h-BN [P63/mmc], Pb on B's site | r2SCAN+rVV10 with HSE06 band edges + a polaron self-interaction correction (remark: such peaks were too low in GaN; this method missed its lab check on levels) | photoluminescence peak energy for radiative recombination of a conduction-band electron with the defect in charge state 0 2.70 eV
2H-Se$_{2}$W [P6$_{3}$/mmc], $\mathrm{Al_{i}}$ center | r2SCAN+rVV10 with HSE06 band edges (remark: a lower state may be missing; such peaks were too low in GaN) | photoluminescence peak energy for radiative recombination of a conduction-band electron with the defect in charge state +2 1.12 eV